| crystal | case | functional | remark | ¹⁷O NQCC [MHz] |
|---|---|---|---|---|
| corundum (aluminium oxide) | pair made of a silicon dopant on an aluminum site and a silicon dopant on an aluminum site, charge +1, spin 1/2, about C1 symmetry, nucleus: O with 1 Si at 1.73 Å and 3 Al at 1.89 to 2.07 Å, 1.73 Å from the atom with the most spin | PBEsol on HSE06 geometries | this charge is never the stable one; the sign means little, as η is near 1 | -2.82 |